We ran rev-vdW-DF2 on the reaction Ti(CH3)* → Ti* + CH3* on Si-terminated TiSi(210) (axes b < c < a) (remark: this method missed its lab check) and found that its activation energy (E$_a$) relative to the adsorbed reactant state is 1.09 eV.
We ran HSE06 on a Si atom (bonded to 3 Si at 2.32 to 2.34 Å and 1 As at 2.38 Å; bonded to the added As; 2.0 Å into the Si from the Si/SiO2 interface at the channel's upper face) at a Si dangling bond (backed by two Si and one O) with As in place of the Si (charge 0; 0.5 Å into the Si from the Si/SiO2 interface at the channel's upper face) in a stack of HfO$_2$/SiO$_2$/(001) Si heterostructure (remark: one small model of the interface) and found that its ground-state IAO charge of Si is -0.06 e.
When Pt migration by the vacancy mechanism in TiAl3 in I4/mmm (on Al's site, paired with a vacancy of Al) is calculated with r2SCAN (remark: not checked against measurements; the host rearranges differently round the pair and the lone vacancy), the vacancy–solute binding energy, positive for attraction is 0.44 eV.
When the dissociative (e,2e) reaction of gas-phase SbH$_2$F leading to neutral SbHF and the H⁺ ion is calculated with ωB97M-V//ωB97X-D3(BJ) (remark: not checked against measurements), the thermochemical threshold E$_{th}$(0 K) is 16.17 eV.